Calculated properties

HSE06 on r²SCAN geometries run on amorphous InGaZnO4, O atom (bonded to 1 In, 2 Ga and 1 Zn; 3.49 Å from the defect) at interstitial H (charge -1; as H on metal; nearest metals Zn at 1.6 Å, In at 2.0 Å, Zn at 2.5 Å, Zn at 2.5 Å and Ga at 3.0 Å) (remark: such values missed their lab check; a learned potential made the glass; usually not the lowest form at this charge) finished: ¹⁷O C_Q = -3.52 MHz
ωB97M-V//ωB97X-D3(BJ) run on gaseous GeCl2(NH2), name: amidodichlorogermanium (remark: not checked against measurements) finished: vertical ionization potential = 8.80 eV, adiabatic ionisation potential (AIP) = 7.67 eV, EA_vert = 2.09 eV, adiabatic electron affinity (EA_a) = 3.14 eV, vertical detachment energy of the anion = 4.02 eV